Computed values

With PET-MAD-S 1.6 (machine-learned potential), we obtain for SrPd2Sb (space group #62) an energy of formation of -0.8 eV/atom.
With r2SCAN+rVV10+SOC, we obtain for Ca at the Hf position in Co2HfSi2 (space group #139) (1 in 5) a substitution energy of 1.0 eV.